r²SCAN predicts that SrTiO₃(110) surface (Pm3̄m) (cubic perovskite structure, 16.6 Å slab, relaxed in the 1×1 cell, a cut that shares one atomic plane's atoms between the two sides, with O outermost on both sides, for the Ti atom 1.04 Å below the outermost atom) (remark: in r2SCAN the structure is unstable, or nearly so, even before it's strained; may depend on the slab's thickness) has an outward displacement from the bulk site of 0.01 Å, a lateral displacement from the bulk site of 0.22 Å, a Bader charge of 2.20 e and a shortest Ti-O distance of 1.74 Å.
r²SCAN predicts that an O atom (bonded to 3 In and 1 Ga; 3.08 Å from the defect) at an O vacancy holding two H (charge +2; as one H on metal and a hydroxyl; the missing O was bonded to 1 In and 2 Zn; nearest metals Zn at 1.9 Å, Zn at 2.0 Å, In at 2.1 Å, In at 3.3 Å and Ga at 3.4 Å) in In-Ga-Zn oxide (amorphous, 3:1:2 metal atomic ratio) (remark: such values missed their lab check; a learned potential made the glass) has a quadrupole coupling C_Q of ¹⁷O of 3.46 MHz and a field-gradient asymmetry η of 0.38.